Simulation summary

| formula | space group | case | theory | result |
|---|---|---|---|---|
| PdAuIn2 | Fm-3m | - | WC | density of states N(E) averaged over approximately EF ± 0.2 eV 0.258 states/eV per atom; mean Fermi velocity ⟨vF⟩ 10.86 10⁵ m/s |
| HfAu5 | C2/m | (110)-oriented surface, 14.4 Å film | PBEsol | density of states N(E) averaged over approximately EF ± 0.2 eV 0.436 states/eV per atom |
| Ba2NiZn | R3m | - | WC | density of states N(E) averaged over approximately EF ± 0.2 eV 0.630 states/eV per atom; mean Fermi velocity ⟨vF⟩ 3.581 10⁵ m/s; elastic constant C11 49.20 GPa; elastic constant C12 28.94 GPa; elastic constant C13 11.44 GPa; elastic constant C33 31.96 GPa |
| Pd6AlSn2 | P-62m | (10-10)-oriented surface, 6.1 Å film | SG4 | density of states N(E) averaged over approximately EF ± 0.2 eV 0.367 states/eV per atom |
| TiFePt2 | I4/mmm | - | PBEsol | density of states N(E) averaged over approximately EF ± 0.2 eV 0.605 states/eV per atom; mean Fermi velocity ⟨vF⟩ 4.129 10⁵ m/s; spin polarisation in the vicinity of the Fermi level -30.91 %; G_VRH 121.9 GPa; E_VRH 311.2 GPa; elastic constant C11 333.7 GPa |
| PtSi2 | Pnnm | (100)-oriented surface, 11.3 Å film | HSE06 | density of states N(E) averaged over approximately EF ± 0.2 eV 0.348 states/eV per atom |
| Hf5Te4 | I4/m | (110)-oriented surface, 15.0 Å film | rev-vdW-DF2 | density of states N(E) averaged over approximately EF ± 0.2 eV 0.542 states/eV per atom |
| TaNb2Ru5 | Pbam | (100)-oriented surface, 5.4 Å film | r²SCAN+SOC | density of states N(E) averaged over approximately EF ± 0.2 eV 1.057 states/eV per atom |